Simulation summary

formula & space group & system & functional & remark & energy stored in the relaxed damage [eV] \\
\hline
diantimony tritelluride & - & recoiling Te atom, tetradymite-type (R-3m), 3-fold Sb coordination of the PKA, 140 atoms, 0 K, r2SCAN+rVV10 lattice constants, PKA direction [0.93 -1 0.07 -0.01] in four-index hexagonal notation, 36° from the nearest PKA→neighbour bond vector, passing 1.8 Å from the Sb atom 2.4 Å along its path, one run with E_PKA = 8.29 eV & r²SCAN & not checked against measurements & 3.39 \\
cubic aluminium antimonide & F-43m & recoiling Sb atom, single 10.9 eV recoil event, 4 Al nearest neighbours, 144-atom supercell at 0 K, initial velocity ~3° from [-1-1-1] and 3° from the vector to one of those neighbours, aimed to miss the Al atom 2.7 Å ahead by 0.1 Å & PBEsol on r2SCAN geometries & not checked against measurements & 3.81 \\